Simulation summary

crystal	symmetry	method	result	observed
AgLi₂BrCl₂	Cmc2₁	r2SCAN	nearest neighbours (Li–Cl) 2.36 Å; nearest neighbours (Li–Br) 2.54 Å; nearest neighbours (Ag–Cl) 2.60 Å	-
PdMgBa	Cmcm	r2SCAN+rVV10	wavelength (dip in reflectance) 560 nm; reflectance (dip in reflectance) 47 %	-
Nb₂P₄O₁₅	P2₁	r2SCAN	electron mass (along c) 4.2 m_e; electron mass (along b) 7.6 m_e; electron mass (normal to the bc plane) 30 m_e	-
C₈H₁₄F₃PS	P1̄	r2SCAN+rVV10	mean Bader charge (C) 0.01 e; mean Bader charge (H) 0.03 e; mean Bader charge (P) 2.53 e; mean Bader charge (S) -1.04 e; mean Bader charge (F) -0.67 e	-
TbTiGe	I4/mmm	r2SCAN	permittivity at 633 nm (ε1) 6.9; permittivity at 633 nm (ε2) 19	-
UBi₂Rb₃Te₆	C2/m	r2SCAN+rVV10	mean electron mass 0.60 m_e	-
RhMn₅	Cmmm	r2SCAN	interband ε2 (3 eV) 19; interband ε2 (5 eV) 7.8	-
ReMgRa₂O₆	Fm3̄m	r2SCAN	volume 13.8 Å³/atom	-
Mn₂ZrBC	Cmcm	r2SCAN	interband ε2 (3 eV) 17; interband ε2 (5 eV) 11	-
ZnCdTe₂	P3m1	r2SCAN+rVV10	gap slope with pressure 65.8 meV/GPa; calculated gap slope with log volume -3.01 eV; calculated least direct gap slope with log volume -3.01 eV; hydrostatic bulk modulus 45.7 GPa	-
C₂₀H₂₀Cl₂CoN₄O₁₀	P1̄	r2SCAN+rVV10	bulk modulus 20 GPa	-
Mn₈Si	Fmm2	r2SCAN	log moment slope with log volume 0.88; hydrostatic bulk modulus 81.9 GPa	-
Zn₂Rh₆B	Fm3̄m	r2SCAN	shear modulus 75.3 GPa; Young's modulus 203 GPa; Poisson ratio 0.35; density 10.6 g/cm³; hydrostatic bulk modulus 224 GPa; universal anisotropy index 0.21	-
InSn2Sb	I-42d	HSE06	calculated band gap 0.00 eV	-
La₅Ca₃Se₈	R3̄m	r2SCAN+rVV10	wavelength (dip in reflectance) 450 nm; reflectance (dip in reflectance) 9 %	-
Ta₇Te₁₂	C2/m	r2SCAN+rVV10	net spin moment (with spin-orbit coupling) 0.83 μB per formula unit	-
Ce2UAs2N2	C2/m	r2SCAN	energy of formation -1.64 eV/atom	-
K2CaUS4	P2/m	r2SCAN+rVV10	magnetisation 0.11 T	-
IrLa₃Ca	P1̄	r2SCAN	resistivity times mean free path along worst axis 39.7 ×10⁻¹⁶ Ω m²; spin polarisation of current -16 %	-
H₂O	C222₁	r2SCAN+rVV10	calculated band gap 5.55 eV	H2O (ice, P63/mmc): optical gap 7.4 eV (ultraviolet absorption edge)
UGd₂S₅	Pnma	r2SCAN	mean Bader charge (Gd) 1.95 e; mean Bader charge (U) 2.13 e; mean Bader charge (S) -1.20 e	-
AgTaHf₂	P4/mmm	r2SCAN	nearest neighbours (Hf–Ta) 2.98 Å; nearest neighbours (Hf–Ag) 3.01 Å	-
NpAgNa₂Se₄	P2/m	r2SCAN	sizes of spin moments (with spin-orbit coupling, Ag) 0.17 μB; sizes of spin moments (with spin-orbit coupling, Np) 2.84 μB; sizes of spin moments (with spin-orbit coupling, Se) 0.18 μB; net spin moment (with spin-orbit coupling) 1.96 μB per formula unit	-
MoRb₂Se₂S	C2/m	r2SCAN+rVV10	energy of formation -1.06 eV/atom	-